DFT results

Calculations on Cr_i in cubic AlIn3As4 (space group P-43m) (atomically ordered alloy) with DD-RSH-CAM yield a distance from the Cr atom to its nearest neighbour, As (charge +2) of 2.58 Å and a distance from the Cr atom to its nearest neighbour, As (charge +1) of 2.62 Å.
With DD-RSH-CAM, we obtain for interstitial Cr in zinc-blende AlAs (space group F-43m) a distance from the Cr atom to its nearest neighbour, As (charge +2) of 2.49 Å and a distance from the Cr atom to its nearest neighbour, As (charge +1) of 2.55 Å.
With r2SCAN+rVV10, we obtain for Cr_In in zincblende InAs a distance from the Cr atom to its nearest neighbour, As (charge +1) of 2.44 Å, a displacement of the Cr atom from the lattice site (charge +1) of 0.08 Å, a distance from the Cr atom to its nearest neighbour, As (charge 0) of 2.46 Å and a displacement of the Cr atom from the lattice site (charge 0) of 0.02 Å.
Calculations on Cr_i in CuAu-ordered AlGaAs2 (atomically ordered alloy) with DD-RSH-CAM (remark: this charge state isn't settled) yield a distance from the Cr atom to its nearest neighbour, As (charge +1) of 2.55 Å.
Calculations on Cr_Ga in cubic GaAs with DD-RSH-CAM (remark: this charge state isn't settled) yield a distance from the Cr atom to its nearest neighbour, As (charge +1) of 2.47 Å, a displacement of the Cr atom from the lattice site (charge +1) of 0.14 Å, a distance from the Cr atom to its nearest neighbour, As (charge 0) of 2.46 Å, a displacement of the Cr atom from the lattice site (charge 0) of 0.05 Å, a distance from the Cr atom to its nearest neighbour, As (charge -1) of 2.48 Å and a displacement of the Cr atom from the lattice site (charge -1) of 0.02 Å.